Calculated properties

D022 zirconium trialuminide by PBEsol => θ$_{D}$^el 582.5 K